Simulation summary

Ni3AgCu2Sn2 (P-4m2), Au substituting for Ag, 1 in 4
functional: hybrid DFT (HSE06)
remark: doubtful: it relaxed to a cell whose proportions differ from the given one's by over 8%
substitution energy: -0.32 eV

NbRu2RhAl2 (P4mm), (110) surface, 4.3 Å film
functional: DFT-PBEsol
computed band gap: 0.00 eV

BaLa2Se3 (P-3m1), Te_Se defect (next to 3 Ba and 3 La), substituted fraction x = 1/12
functional: hybrid DFT (HSE06)
substitution energy: 0.78 eV

Fr2ThI6 (P-3m1)
functional: DFT-PBEsol
remark: doubtful
hole mass (harmonic mean over directions): 1.006 m_e

BaSr2Zn4 (Immm), (100) surface, 6.6 Å film
functional: r2SCAN+SOC
computed band gap: 0.00 eV

TaPtTe5 (Cmcm), neutral H_i defect, 42 atoms per supercell
functional: optB88-vdW
density of states within about 0.4 eV of the Fermi level: 0.279 states/eV per atom

HfPd9Sn2 (P4/mmm), Zn_Sn defect, substituted fraction x = 1/4
functional: DFT (LDA)
density of states within about 0.4 eV of the Fermi level: 0.479 states/eV per atom

CdAs2 (I4_122), Sr_Cd defect, substituted fraction x = 1/16
functional: DFT-PBEsol
substitution energy: -1.53 eV

MgTiNi2Sb2 (I-42d), Cu_Ni defect, substituted fraction x = 1/8
functional: DFT (r2SCAN)
lattice constant a: 5.972 Å
lattice constant c: 11.96 Å
mean distance from the doped site to its 8 nearest neighbours: 2.627 Å
change in volume per atom: 0.889 %

BaPbMgF6 (Cmcm)
functional: hybrid DFT (HSE06)
mean distance from Pb to its 12 nearest neighbours: 2.896 Å

InAlGaAs2Sb (P1)
functional: optB88-vdW
remark: doubtful: it includes the strain energy of another functional's geometry
energy of mixing from InAl2As2Sb and InGa2As2Sb in the Cm structure: 2.024 meV/atom

Cu4Cd2Si2Te3Se5 (Cm)
functional: PET-MAD-S 1.6 (machine-learned potential)
bulk modulus: 51 GPa

Ni3Fe(11-20) surface (R-3m), slab thickness = 3.7 Å
functional: hybrid DFT (HSE06)
remark: doubtful: the run may have ended in a false, metastable or unconverged electronic or spin state
density of states within about 0.2 eV of the Fermi level: 0.180 states/eV per atom
spin polarisation near the Fermi level: 34.44 %
largest spin moment on one atom: 3.301 μB

chloromagnesite (MgCl2), 2D slab, N = 4 layers
functional: rev-vdW-DF2
ionization potential: 8.18 eV

Ti8Al2CN3O2 (Cm)
functional: MACE-MPA-0 (machine-learned potential)
shear modulus (Hill average): 83.91 GPa
Young's modulus (Hill average): 212.1 GPa
highest zone-centre vibration of the computed cell: 587.2 cm⁻¹
energy of mixing from Ti4AlC2O and Ti4AlN2O in the P-6m2 structure: -3.868 meV/atom
Poisson's ratio (Hill average): 0.264
longitudinal speed of sound in a polycrystal: 7.431 km/s

Hf4TeS3H4Br4 (R3m)
functional: PET-OMat-S+D3(BJ) (machine-learned potential)
shear modulus (Hill average): 20.86 GPa
Young's modulus (Hill average): 53.84 GPa
elastic constant C11: 165.6 GPa
elastic constant C12: 42.67 GPa
elastic constant C13: 7.99 GPa
elastic constant C33: 39.13 GPa

NaMg2AlS4 (I-42m)
functional: BLYP
remark: doubtful
hole mass (harmonic mean over directions): 1.995 m_e

ZnSnBi2(110) surface (I-42d), slab thickness = 4.6 Å
functional: DFT-PBEsol
ionization potential: 4.47 eV

Bi4Ta2O11 (P-1), Ge_Bi defect (site 3 of 4), substituted fraction x = 1/8
functional: AM05
net spin moment of the cell: 0.998 μB
largest spin moment on one atom: 0.337 μB

AgRh3Pt5 (Fmm2)
functional: DFT (r2SCAN)
computed band gap: 0.00 eV

Ba4SrTa4O15 (P-3m1)
functional: DFT-PBEsol
remark: doubtful: the cell and its end members may not have kept one structure
energy of mixing from Ba5Ta4O15 and Sr5Ta4O15 in the P-3m1 structure: -0.047 meV/atom

rock-salt SrO (Fm-3m), Ta_Sr defect, substituted fraction x = 1/16
functional: DFT-PBEsol
substitution energy: 4.25 eV

VMoNbS6 (Cm), 2D slab, 1-layer slab
functional: DFT (r2SCAN)
ionization potential: 6.01 eV

Mg4ScRh5(110) surface (P4/mmm), slab thickness = 4.4 Å
functional: r2SCAN+SOC
density of states within about 0.2 eV of the Fermi level: 1.055 states/eV per atom

Cs2WBr6(111) surface (Fm-3m), slab thickness = 12.2 Å
functional: DFT-PBEsol
density of states within about 0.2 eV of the Fermi level: 1.301 states/eV per atom

CsLu2Br7 (Cmmm)
functional: hybrid DFT (HSE06)
formation energy: -2.04 eV/atom

Ca2CoIn8 (P4/mmm)
functional: DFT-PBEsol
density of states within about 0.4 eV of the Fermi level: 0.468 states/eV per atom

Fe14CoPt (Pm-3m), neutral v_Fe defect (site 2 of 3), 32-atom cell, μ_i = μ_i(pure element)
functional: DFT (r2SCAN)
formation energy: 2.15 eV

Ti3MoAl2 (P-3m1), neutral Mo_Al defect, 54 atoms per supercell
functional: hybrid DFT (HSE06)
density of states within about 0.4 eV of the Fermi level: 0.352 states/eV per atom

Ti4Pd2SiGe3 (Amm2)
functional: DFT-PBEsol
density of states within about 0.4 eV of the Fermi level: 0.652 states/eV per atom
shear modulus (Hill average): 87.51 GPa
Young's modulus (Hill average): 221.4 GPa
highest zone-centre vibration of the computed cell: 399.2 cm⁻¹
energy of mixing from Ti2PdSi2 and Ti2PdGe2 in the P4/mbm structure: 1.770 meV/atom
Poisson's ratio (Hill average): 0.265

Y3GeTe2 (Immm)
functional: hybrid DFT (HSE06)
density of states within about 0.4 eV of the Fermi level: 0.289 states/eV per atom

FeCo6NiPd (Cm)
functional: MACE-MPA-0 (machine-learned potential)
bulk modulus: 178 GPa